* tetragonal Sn2Ni2Y (P4/nmm, tetragonal): r2SCAN meta-GGA L* 71, a* coordinate in CIELAB color space 1, CIELAB b* 4, chroma (C*ab) 4
* monoclinic Ga3MnLa3 (C2/m, monoclinic): r2SCAN meta-GGA average Bader volume of La 26.3 Å3, average Bader volume of Mn 18.9 Å3, average Bader volume of Ga 27.7 Å3
* orthorhombic BiIn2Pt3 (Cmcm, orthorhombic): r2SCAN meta-GGA unscreened free-electron (Drude) plasma energy 5.04 eV, smallest eigenvalue of the unscreened plasma frequency tensor 4.60 eV, lowest volume plasmon energy Ep 12.12 eV, quasi-static Q_LSPR (−ε1/ε2) at 633 nm 0.50, absorptance averaged over the solar spectrum in the opaque limit 34 %, daylight transmittance of a 10 nm film 30 %
* tetragonal Sn2Pd4Ca (I4/mcm, tetragonal): r2SCAN meta-GGA elastic stiffness C11 141 GPa, elastic stiffness C12 92.6 GPa, elastic stiffness C13 102 GPa, elastic stiffness C33 169 GPa, elastic stiffness C44 33.8 GPa, elastic stiffness C66 11.2 GPa
* tetragonal CuCa2SrBa (P4/mmm, tetragonal): r2SCAN meta-GGA unscreened free-electron (Drude) plasma energy 2.71 eV, lowest volume plasmon energy Ep 4.17 eV, photon-energy span of the clear window above the plasmon 0.00 eV, quasi-static Q_LSPR (−ε1/ε2) at 633 nm 0.71, absorptance averaged over the solar spectrum in the opaque limit 40 %, daylight transmittance of a 10 nm film 50 %
* monoclinic Rb2Cr(SO4)2·6H2O (P21/c, monoclinic): HSE06 hybrid DFT calculated bandgap 3.89 eV
* orthorhombic SiO2 (Imma, orthorhombic): r2SCAN meta-GGA energy separation between the two highest valence bands 0.00 eV
* hexagonal Sc2CuAgO4 (P-6m2, hexagonal): r2SCAN meta-GGA first-neighbor distance r(Cu–O) 1.82 Å, first-neighbor distance r(Ag–O) 2.08 Å, first-neighbor distance r(Sc–O) 2.11 Å
* tetragonal PaCs2Br5Cl (I4mm, tetragonal): r²SCAN+rVV10 modulus of the chlorine nuclear quadrupole coupling e²Qq/h 1.83 MHz, highest-frequency Cl NQR line 0.915 MHz
* tetragonal IrRu2HfB (P4/mmm, tetragonal), Mössbauer hyperfine parameters of 193Ir: r2SCAN meta-GGA Ir IS vs. Ir metal 0.34 mm/s
* monoclinic C8H10Cl2MnN4O2 (C2/c, monoclinic): r²SCAN+rVV10 band gap pressure coefficient -46.6 meV/GPa, calculated band-gap deformation potential dE_g/d ln V 0.80 eV, calculated direct-gap volume deformation potential aV 0.80 eV, normalized volume derivative of the magnetic moment, (V/M)(dM/dV) 0.02, inverse volume compressibility 17.1 GPa
* orthorhombic CuSrBaSi3 (Fmmm, orthorhombic): r2SCAN meta-GGA first-neighbor distance r(Cu–Si) 2.36 Å, Si–Si nearest-neighbor distance 2.37 Å, first-neighbor distance r(Sr–Si) 3.34 Å, first-neighbor distance r(Ba–Cu) 3.41 Å
* triclinic Ga2In3Mg2 (P-1, triclinic): r2SCAN meta-GGA (remark: metallic, and in good metals electrons carry most of the heat) Pugh's ratio B/G 3.02, longitudinal acoustic velocity 3.54 km s⁻¹, vt 1.70 km s⁻¹, mean sound velocity vm 1.91 km s⁻¹, θD 201 K, κ_min 0.48 W/m·K
* monoclinic NH4Sn(C2O4)F (P21/c, monoclinic): r²SCAN+rVV10 formation energy -1.13 eV/atom
* tetragonal Zn5V4 (I4/mmm, tetragonal): r2SCAN meta-GGA average Bader volume of V 12.3 Å3, average Bader volume of Zn 14.8 Å3
* monoclinic Ce2PbBr8 (C2/m, monoclinic): HSE06 hybrid DFT calculated minimum direct band gap 3.79 eV